Formula, Symmetry, Case, Functional, Remark, Result
Ba2Ca2As2O, I4/mmm, at 300 K, r2SCAN+rVV10, -, κph 3.7 W m⁻¹ K⁻¹; isotopically pure κph 3.7 W m⁻¹ K⁻¹; lattice thermal conductivity κL for 100 nm grains 2.4 W m⁻¹ K⁻¹; phonon thermal diffusivity Dph 2.5 mm²/s; constant-volume volumetric heat capacity ρc_v 1.47 MJ/(m³ K); heat-capacity-weighted anharmonic phonon linewidth as a percentage of frequency 1.8
tetragonal O6TaVZr, P42nm, at 600 K, r2SCAN+U, -, κph 3.7 W m⁻¹ K⁻¹; isotopically pure κph 3.8 W m⁻¹ K⁻¹; lattice thermal conductivity κL for 100 nm grains 3.1 W m⁻¹ K⁻¹; phonon thermal diffusivity Dph 1.1 mm²/s; constant-volume volumetric heat capacity ρc_v 3.28 MJ/(m³ K); heat-capacity-weighted anharmonic phonon linewidth as a percentage of frequency 5.6
orthorhombic CaNa2O9P2V, Pnma, at 600 K, r2SCAN+U, -, a-axis lattice thermal conductivity 1.6 W m⁻¹ K⁻¹; κ_lat (b axis) 1.9 W m⁻¹ K⁻¹; κL along c 1.4 W m⁻¹ K⁻¹
B2 rhodium aluminide, -, at 600 K, r2SCAN, "metallic, and in good metals electrons carry most of the heat; by r2SCAN, their part is 170 W/(m K) at 300 K; the lattice part leaves out scattering by electrons, so may be too high", κph 11 W m⁻¹ K⁻¹; isotopically pure κph 11 W m⁻¹ K⁻¹; lattice thermal conductivity κL for 100 nm grains 8.0 W m⁻¹ K⁻¹; phonon thermal diffusivity Dph 3.5 mm²/s; constant-volume volumetric heat capacity ρc_v 3.04 MJ/(m³ K); heat-capacity-weighted anharmonic phonon linewidth as a percentage of frequency 1.6
monoclinic FeOSe, P21/c, at 300 K, r2SCAN, -, κph 2.2 W m⁻¹ K⁻¹; isotopically pure κph 2.2 W m⁻¹ K⁻¹; lattice thermal conductivity κL for 100 nm grains 1.7 W m⁻¹ K⁻¹; phonon thermal diffusivity Dph 0.82 mm²/s; constant-volume volumetric heat capacity ρc_v 2.64 MJ/(m³ K); heat-capacity-weighted anharmonic phonon linewidth as a percentage of frequency 6.3
monoclinic MgPTe3, C2/m, at 600 K, r2SCAN+rVV10, -, κph 1.1 W m⁻¹ K⁻¹; isotopically pure κph 1.1 W m⁻¹ K⁻¹; lattice thermal conductivity κL for 100 nm grains 0.86 W m⁻¹ K⁻¹; phonon thermal diffusivity Dph 0.82 mm²/s; constant-volume volumetric heat capacity ρc_v 1.33 MJ/(m³ K); heat-capacity-weighted anharmonic phonon linewidth as a percentage of frequency 6.4
cubic GeIn7O8Rh, F-43m, at 300 K, r2SCAN, -, κph 5.7 W m⁻¹ K⁻¹; isotopically pure κph 5.7 W m⁻¹ K⁻¹; lattice thermal conductivity κL for 100 nm grains 3.0 W m⁻¹ K⁻¹; phonon thermal diffusivity Dph 2.5 mm²/s; constant-volume volumetric heat capacity ρc_v 2.26 MJ/(m³ K); heat-capacity-weighted anharmonic phonon linewidth as a percentage of frequency 3.5
Y3CuSiS7, P63, at 300 K, r2SCAN, -, a-axis lattice thermal conductivity 1.9 W m⁻¹ K⁻¹; κ_lat (b axis) 1.9 W m⁻¹ K⁻¹; κL along c 2.6 W m⁻¹ K⁻¹
orthorhombic magnesium molybdate (MgMoO4), Cmcm, at 600 K, r2SCAN, -, κph 3.9 W m⁻¹ K⁻¹; isotopically pure κph 4.0 W m⁻¹ K⁻¹; lattice thermal conductivity κL for 100 nm grains 3.3 W m⁻¹ K⁻¹; phonon thermal diffusivity Dph 1.4 mm²/s; constant-volume volumetric heat capacity ρc_v 2.86 MJ/(m³ K); heat-capacity-weighted anharmonic phonon linewidth as a percentage of frequency 3.9
hexagonal indium monosulfide (InS), P63/mmc, at 300 K, r2SCAN+rVV10, -, a-axis lattice thermal conductivity 16 W m⁻¹ K⁻¹; κ_lat (b axis) 16 W m⁻¹ K⁻¹; κL along c 2.2 W m⁻¹ K⁻¹
Na2NpPuN4, P2/m, at 600 K, r2SCAN, -, κph 3.0 W m⁻¹ K⁻¹; isotopically pure κph 3.0 W m⁻¹ K⁻¹; lattice thermal conductivity κL for 100 nm grains 2.5 W m⁻¹ K⁻¹; phonon thermal diffusivity Dph 1.1 mm²/s; constant-volume volumetric heat capacity ρc_v 2.69 MJ/(m³ K); heat-capacity-weighted anharmonic phonon linewidth as a percentage of frequency 6.0
tetragonal niobium arsenide (NbAs), I41md, at 300 K, r2SCAN, "metallic, and in good metals electrons carry most of the heat; the lattice part leaves out scattering by electrons, so may be too high", κph 49 W m⁻¹ K⁻¹; isotopically pure κph 49 W m⁻¹ K⁻¹; lattice thermal conductivity κL for 100 nm grains 27 W m⁻¹ K⁻¹; phonon thermal diffusivity Dph 23 mm²/s; constant-volume volumetric heat capacity ρc_v 2.16 MJ/(m³ K); heat-capacity-weighted anharmonic phonon linewidth as a percentage of frequency 0.19